Calculated properties

(001) silicon with a nitrided SiO<sub>2</sub> dielectric, O atom (bonded to 2 Si at 1.61 to 1.65 Å with an angle of 148°; 1.9 Å from the defect's centre; 0.3 Å into the amorphous SiO2 from the interface) at a regular Si-Si bond with added H and OH (charge 0; 1.0 Å into the Si from the interface) in a stack by hybrid DFT (HSE06) (remark: one small model of the interface) → ground-state O partial charge from intrinsic atomic orbitals -0.91 e
HfO<sub>2</sub>/SiO<sub>2</sub> bilayer on (001) silicon, O atom (bonded to 3 Hf at 1.99 to 2.19 Å; 2.8 Å from the defect's centre; 2.9 Å into the amorphous HfO2 from the SiO2/HfO2 interface nearest the channel's upper face) at an O vacancy (charge 0; 4.5 Å into the amorphous HfO2 from the SiO2/HfO2 interface nearest the channel's upper face) in a stack by hybrid DFT (HSE06) (remark: one small model of the interface) → ground-state O partial charge from intrinsic atomic orbitals -0.77 e
SiO2 on relaxed Si0.25Ge0.75(001), O atom (bonded to 2 Si at 1.62 to 1.67 Å with an angle of 119°; 3.1 Å from the defect's centre; 0.4 Å into the amorphous SiO2 from the interface) at a Ge dangling bond (backed by two Si and one Ge) (charge 0; spin moment 1 μB; 1.4 Å into the Si0.25Ge0.75 from the interface) in a stack by hybrid DFT (HSE06) (remark: one small model of the interface; the alloy is an ordered stand-in) → ground-state O partial charge from intrinsic atomic orbitals -0.90 e
Hf<sub>0.5</sub>Zr<sub>0.5</sub>O<sub>2</sub> (orthorhombic, (100) orientation) on SiO<sub>2</sub> (amorphous), O atom (bonded to 1 O at 1.46 Å, 2 Hf at 2.10 to 2.29 Å and 1 Zr at 2.21 Å; 2.5 Å from the defect's centre; 2.1 Å into the orthorhombic Hf0.5Zr0.5O2 from the interface) at an O vacancy with added 2 F (charge +2; 0.3 Å into the orthorhombic Hf0.5Zr0.5O2 from the interface) in a stack by hybrid DFT (HSE06) (remark: one small model of the interface; the alloy is an ordered stand-in; the defect has rebonded away from its first site) → ground-state O partial charge from intrinsic atomic orbitals -0.41 e
amorphous HfO2 on amorphous In3GaZn2O8, O atom (bonded to 2 Hf at 2.08 to 2.10 Å and 1 In at 2.13 Å; 1.9 Å from the defect's centre; 0.9 Å into the amorphous HfO2 from the interface) at an O vacancy (charge +2; 0.7 Å into the amorphous In3GaZn2O8 from the interface) in a stack by hybrid DFT (HSE06) (remark: one small model of the interface) → ground-state O partial charge from intrinsic atomic orbitals -0.80 e
a-Al<sub>2</sub>O<sub>3</sub>/a-InGaZn<sub>4</sub>O<sub>7</sub> stack, O atom (bonded to 2 Al at 1.73 Å and 1 Zn at 1.94 Å; bonded to the added Zn; 3.7 Å into the amorphous Al2O3 from the interface) at Zn on Al's site (charge -1; 5.2 Å into the amorphous Al2O3 from the interface) in a stack by hybrid DFT (HSE06) (remark: one small model of the interface) → ground-state O partial charge from intrinsic atomic orbitals -1.01 e
SiO<sub>2</sub> on the polar planes of GaN, added O atom (bonded to 3 Ga at 1.89 to 1.90 Å; 1.0 Å into the GaN from the interface at the N face (000-1) of GaN) at an N dangling bond (backed by three Ga) with O in place of the N (charge 0; 1.0 Å into the GaN from the interface at the N face (000-1) of GaN) in a stack by hybrid DFT (HSE06) (remark: one small model of the interface) → ground-state O partial charge from intrinsic atomic orbitals -0.74 e